DFT results

Formula; System; Theory; Remark; Result
silanol-terminated SiO2 (α-cristobalite, (101) face) with 4.9 single ≡Si–OH sites per nm²; "N atom (in C8H19MoN2S; bonded to C and Mo; one of 2 alike) of the adsorbed product of the step O-Mo(NtBu)2(NMe2)* + H2S → O-Mo(NtBu)2(SH)* + HNMe2 (earlier: Mo(NtBu)2(NMe2)2 binds at O-H and loses NMe2 as HNMe2), adsorption density 0.61 nm⁻²"; PBEsol ΔSCF on r2SCAN+rVV10 geometries; "its lab check passed, but had no case like this; the product may have lower forms"; N 1s binding energy (referenced to the vacuum level of the adsorbate-free surface, calibrated to one measured line) 403.13 eV
AlN(10-10) with one NH2 on each surface Al atom and one H on each surface N atom; "surface N atom (bonded to 2 H and Al, and to Si of the adsorbate; 0.1 Å above the adsorbate-free surface's top heavy atom) beside the adsorbed product of the step N-H* + SiCl4 → N-SiCl3* + HCl, adsorption density 1.08 nm⁻²"; r2SCAN ΔSCF on r2SCAN+rVV10 geometries; "its lab check passed, but had no case like this; the product may have lower forms"; "N 1s binding energy (referenced to the vacuum level of the adsorbate-free surface, calibrated to one measured line) 402.97 eV; N 1s relative binding energy (substrate line set to zero) 2.10 eV; initial-state N 1s chemical shift referenced to the substrate signal 1.17 eV; final-state contribution to the N 1s core-level shift relative to the substrate peak 0.93 eV"
HfO2(001) (monoclinic, clean surface); N atom (bonded to 2 C and Si) of intact adsorbed SiMe2(NMe2)2, adsorption density 0.95 nm⁻²; PBEsol ΔSCF on r2SCAN+rVV10 geometries; "its lab check passed, but had no case like this; the surface is metastable, as it has a lower form; a bond of the surface opens"; N 1s binding energy (referenced to the vacuum level of the adsorbate-free surface, calibrated to one measured line) 404.23 eV
hydroxylated α-Al2O3(0001) surface with 5.1 terminal and 5.1 bridging OH groups per nm²; N atom (bonded to 2 C, and to Al of the surface) of intact adsorbed pyridine, adsorption density 0.73 nm⁻²; r2SCAN ΔSCF on r2SCAN+rVV10 geometries; a bond of the surface opens; N 1s binding energy (referenced to the vacuum level of the adsorbate-free surface, calibrated to one measured line) 406.24 eV
GaN(10-10) (clean surface); "surface N atom (bonded to H and 3 Ga; level with the adsorbate-free surface's top heavy atom) beside the adsorbed product of the step H2 → H* + H* (H2 dissociates at a bond to H), adsorption density 1.01 nm⁻²"; PBEsol ΔSCF on r2SCAN+rVV10 geometries; "its lab check passed, but had no case like this; the product may have lower forms"; "N 1s binding energy (referenced to the vacuum level of the adsorbate-free surface, calibrated to one measured line) 402.86 eV; N 1s relative binding energy (substrate line set to zero) 0.78 eV"
bare 2×2 adatom–rest-atom reconstructed (111) face of Si; N atom (bonded to 2 C, and to Si of the surface) of intact adsorbed pyridine, adsorption density 0.65 nm⁻²; PBEsol ΔSCF on r2SCAN+rVV10 geometries; the real surface's full reconstruction is left out; N 1s binding energy (referenced to the vacuum level of the adsorbate-free surface, calibrated to one measured line) 403.61 eV
β-Si3N4(0001) with 6.0 NH2 and 6.0 NH per nm²; "N atom (in C9H24N3Zr; bonded to 2 C and Zr; one of 3 alike) of the adsorbed product of the step N-H* + Zr(NEtMe)4 → N-Zr(NEtMe)3* + HNEtMe, coverage 0.67 per nm²"; PBEsol ΔSCF on r2SCAN+rVV10 geometries; "its lab check passed, but had no case like this; the product may have lower forms"; "N 1s binding energy (referenced to the vacuum level of the adsorbate-free surface, calibrated to one measured line) 401.38 eV; N 1s relative binding energy (substrate line set to zero) 0.83 eV"
bare wurtzite ZnO(10-10); "N atom (in C6H18N3Sn; bonded to 2 C and Sn) of the adsorbed product of the step Sn(NMe2)4 → Sn(NMe2)3* + NMe2*, coverage 0.75 per nm²"; PBEsol ΔSCF on r2SCAN+rVV10 geometries; "its lab check passed, but had no case like this; the product may have lower forms"; N 1s binding energy (referenced to the vacuum level of the adsorbate-free surface, calibrated to one measured line) 403.51 eV
Si0.5Ge0.5(100)(2×1) surface with one chlorine atom bonded to each end of every dimer; N atom (bonded to 2 C, and to Ge of the surface) of intact adsorbed pyridine, adsorption density 0.82 nm⁻²; HSE06 ΔSCF on r2SCAN+rVV10 geometries; "one random arrangement of the alloy; a bond of the surface opens; less sure, as electrons probably drifted into a level that the hole pulls down"; N 1s binding energy (referenced to the vacuum level of the adsorbate-free surface, calibrated to one measured line) 406.40 eV
bare TiN(100); "surface N atom (bonded to 5 Ti, and to Si of the adsorbate; 0.1 Å above the adsorbate-free surface's top heavy atom) beside intact adsorbed SiCl2, coverage 0.86 per nm²"; PBEsol ΔSCF on r2SCAN+rVV10 geometries; its lab check passed, but had no case like this; "E_B(N 1s) (E_F = 0, calibrated to one experimental line) 397.56 eV; N 1s relative binding energy (substrate line set to zero) 0.13 eV"
pristine copper (111) substrate; N atom (bonded to 2 C and Si, and to Cu of the surface) of intact adsorbed SiH3(NMe2), adsorption density 1.14 nm⁻²; RPBE ΔSCF on r2SCAN+rVV10 geometries; its lab check passed, but had no case like this; E_B(N 1s) (E_F = 0, calibrated to one experimental line) 398.98 eV